According to vdW-DF2, SiHMe3 adsorbed on W(110), with half a layer of O in threefold hollows (2×1) (associative (non-dissociative) adsorption at 0.88 nm⁻²) has a shortest bond from adsorbate H to surface W of 2.07 Å.